First-principles data

* V_O with 2 added H near the m-HfO₂(001)/a-SiO₂ interface, z = 1.5 Å into m-HfO₂, with z = 0 at interface 1: TASK (remark: one site in one model; shallow levels aren't counted; the passivant doesn't stay bonded at the defect; includes a wider rearrangement of the stack; its depth differs with its charge) stable charge state with the Fermi level at the VBM of monoclinic HfO₂ 4 e, stable charge with the Fermi level at the CBM of monoclinic HfO₂ -2 e